Simulation summary

formula  case  functional  remark  Rice-Wang change in the work of separation per solute atom (negative if embrittling) (solute at its most stable site on either fracture surface) [eV]  change in the work of separation per area (solute at its most stable site on either fracture surface) [J/m²]
hcp Ru (11-23)[1-100] symmetric tilt grain boundary containing Zn  one solute atom per 0.83 nm²  r²SCAN  only its sign was checked against measurements; the host has moments that may be an artifact  -0.98  -0.19